{"compound": "orthorhombic ScTi₆₃", "space_group": "Fmm2", "method": "r²SCAN", "bulk modulus [GPa]": 116}
{"compound": "cubic double perovskite Ba₂ScTaO₆", "method": "r2SCAN+rVV10", "bulk modulus [GPa]": 168}
{"compound": "La3Pt2Zn3", "space_group": "Cmcm", "method": "r²SCAN", "bulk modulus [GPa]": 61}
{"compound": "orthorhombic Ba₃In₂O₆", "space_group": "Pmc2₁", "method": "r²SCAN", "bulk modulus [GPa]": 97}
{"compound": "monoclinic BiSc₁₁W₁₂O₄₈", "space_group": "P2/m", "method": "r2SCAN+U", "bulk modulus [GPa]": 213}
{"compound": "h-TiAl₂", "method": "r2SCAN+rVV10", "bulk modulus [GPa]": 119}
{"compound": "cubic TiIrBe₂", "space_group": "Fm3̄m", "method": "r²SCAN", "bulk modulus [GPa]": 201}
{"compound": "orthorhombic HoAu₃", "space_group": "Pmmn", "method": "r²SCAN", "bulk modulus [GPa]": 118}
{"compound": "tetragonal TaFePt₂", "space_group": "I4/mmm", "method": "r²SCAN", "bulk modulus [GPa]": 251}
{"compound": "Li4Cu3Ni3Te2O16", "space_group": "R32", "method": "r²SCAN", "bulk modulus [GPa]": 121}
{"compound": "monoclinic AgBi₆S₉", "space_group": "C2/m", "method": "r2SCAN+rVV10", "bulk modulus [GPa]": 51}
{"compound": "Ti3TaIn2", "space_group": "P4/mmm", "method": "r2SCAN+rVV10", "bulk modulus [GPa]": 115}